VW2 (#139), +3% [001]/[110] shear strain by HSE06 (remark: without LO-TO splitting) -> highest phonon wavenumber at q = 0 (without LO–TO splitting) 328 cm⁻¹
PtO (P42/mmc) by PET-OMAD-S (machine-learned potential) -> GH 39.00 GPa, modulus of elasticity (Hill average) 109.9 GPa, single-crystal elastic constant C11 247.5 GPa, single-crystal elastic constant C12 135.2 GPa, single-crystal elastic constant C13 199.5 GPa, single-crystal elastic constant C33 346.9 GPa
ScPt2Al3 (#191) by PBEsol -> in-plane ρλ product 14.76 10⁻¹⁶ Ω m², ρ0 × λ (∥ c) 12.59 10⁻¹⁶ Ω m², VRH Poisson's ratio 0.283, polycrystalline longitudinal sound velocity 5.289 km/s, vt (polycrystal) 2.909 km/s, θD^el 379.8 K
CaZn3SeTe3 (#160), +1.6% isotropic strain within the (0001) plane by PBEsol (remark: doubtful) -> one-third of the trace of the high-frequency dielectric tensor 7.568, static refractive index n(0) averaged over directions 2.751
BaPtBiO6 (P312) by r2SCAN (remark: without LO-TO splitting) -> highest phonon wavenumber at q = 0 (without LO–TO splitting) 637 cm⁻¹
Mg2Cd2SeTe3 (#42) by MVS -> average electron effective mass 0.22 mₑ
SrGaSi (#187) by WC -> DOS within ~0.4 eV of EF 0.372 states/eV per atom
K3Ag3Bi2 (#166) by r²SCAN+D3(BJ) (remark: doubtful) -> one-third of the trace of the high-frequency dielectric tensor 9.495, static refractive index n(0) averaged over directions 3.081